According to r²SCAN, the Mg-In compound Mg3In (space group I4/mmm, No. 139) has a solar absorptance of a flat surface of 16 %, a Q_LSP (−ε′/ε″) at 250 nm of 4.94, an optical reflectivity at a wavelength of 250 nm of 86 %, a luminous transmittance in daylight (10 nm film) of 18 % and a reflectivity difference ΔR between polarisations at λ = 250 nm of 1 points.
At the r2SCAN+rVV10 level, LuB2C2 (space group P4/mbm) shows a solar absorptance of a flat surface of 46 %, a Q_LSP (−ε′/ε″) at 633 nm of 0.00 and an optical reflectivity at a wavelength of 633 nm of 45 %.
At the r²SCAN level, the Ac-Sn compound AcSn4 (space group Cmmm, No. 65) shows a solar absorptance of a flat surface of 23 %, a Q_LSP (−ε′/ε″) at 532 nm of 0.94, an optical reflectivity at a wavelength of 532 nm of 74 %, a luminous transmittance in daylight (10 nm film) of 17 %, a reflectivity difference ΔR between polarisations at λ = 532 nm of 2 points and a ratio of the two largest principal plasma energies (smaller/larger) of 0.98.
At the r²SCAN level, VW2B4 (space group Immm) shows a solar absorptance of a flat surface of 33 %, a Q_LSP (−ε′/ε″) at 633 nm of 0.47, an optical reflectivity at a wavelength of 633 nm of 64 %, a reflectivity difference ΔR between polarisations at λ = 633 nm of 9 points and a ratio of the two largest principal plasma energies (smaller/larger) of 0.96.
At the r²SCAN level, the Sr-In compound SrIn8 (space group I4/mmm, No. 139) shows a solar absorptance of a flat surface of 18 %, a Q_LSP (−ε′/ε″) at 633 nm of 1.29, an optical reflectivity at a wavelength of 633 nm of 83 %, a luminous transmittance in daylight (10 nm film) of 13 %, a reflectivity difference ΔR between polarisations at λ = 633 nm of 5 points and a ratio of the two largest principal plasma energies (smaller/larger) of 0.81.
At the r2SCAN+rVV10 level, Na8PdBi7Sb2 (sodium palladium bismuth antimonide) (space group P4/mmm, No. 123) shows a solar absorptance of a flat surface of 31 %, a Q_LSP (−ε′/ε″) at 633 nm of 1.91, an optical reflectivity at a wavelength of 633 nm of 65 %, a luminous transmittance in daylight (10 nm film) of 57 % and a reflectivity difference ΔR between polarisations at λ = 633 nm of 66 points.
At the r2SCAN+rVV10 level, Y2NiTe6 (yttrium nickel telluride) (space group Amm2, No. 38) shows a solar absorptance of a flat surface of 41 %, a Q_LSP (−ε′/ε″) at 633 nm of 0.02 and an optical reflectivity at a wavelength of 633 nm of 51 %.
At the r²SCAN level, CaCd2 (space group Fd-3m) shows a solar absorptance of a flat surface of 23 %, a Q_LSP (−ε′/ε″) at 250 nm of 0.80, an optical reflectivity at a wavelength of 250 nm of 53 %, a luminous transmittance in daylight (10 nm film) of 38 % and a reflectivity difference ΔR between polarisations at λ = 250 nm of 0 points.
According to r²SCAN, the Ba-Cu compound BaCu2 (space group P6/mmm, No. 191) has a solar absorptance of a flat surface of 45 %, a Q_LSP (−ε′/ε″) at 633 nm of 0.35, an optical reflectivity at a wavelength of 633 nm of 53 % and a T_vis (10 nm film) of 36 %.
At the r²SCAN level, C15 CaAl2 (space group Fd-3m) shows a solar absorptance of a flat surface of 33 %, a Q_LSP (−ε′/ε″) at 633 nm of 0.44, an optical reflectivity at a wavelength of 633 nm of 58 %, a luminous transmittance in daylight (10 nm film) of 29 %, a reflectivity difference ΔR between polarisations at λ = 633 nm of 0 points and a ratio of the two largest principal plasma energies (smaller/larger) of 1.
According to r²SCAN, BaMgNi4P4 (barium magnesium nickel phosphide) (space group P4/mmm, No. 123) has a solar absorptance of a flat surface of 45 %, a Q_LSP (−ε′/ε″) at 800 nm of 0.83, an optical reflectivity at a wavelength of 800 nm of 62 %, a luminous transmittance in daylight (10 nm film) of 50 % and a reflectivity difference ΔR between polarisations at λ = 800 nm of 13 points.
According to r2SCAN+rVV10, NaTi2NbS6 (sodium titanium niobium sulfide) (space group P-31m, No. 162) has a solar absorptance of a flat surface of 64 %, a Q_LSP (−ε′/ε″) at 633 nm of 0.00 and an optical reflectivity at a wavelength of 633 nm of 43 %.